Simulation summary

We ran r2SCAN ΔSCF on r2SCAN+rVV10 geometries on an O atom (bonded to O and 2 Hf of the surface) of adsorbed atomic O on hydroxylated m-HfO2(-111) with 2.3 terminal OH, 2.3 bridging OH and 2.3 H2O per nm² (adsorbate coverage of 0.76 per nm²) (remark: not checked against measurements) and found that its initial-state component of the O 1s binding energy shift with respect to O coordinated by 2 H atoms in gaseous H2O is 1.21 eV.
When the Cl_O–Mg_Zr center in monoclinic ZrO2 (charge +3, on the O site with 3 Zr at 2.05 to 2.16 Å, atom: O with 1 Cl at 1.65 Å, 1 Mg at 2.18 Å and 2 Zr at 2.28 to 2.72 Å, 1.7 Å from the defect) is calculated with r2SCAN ΔSCF (remark: such values missed their lab check), the initial-state component of the oxygen 1s XPS chemical shift, referenced to the same crystallographic site in the defect-free host is 3.31 eV.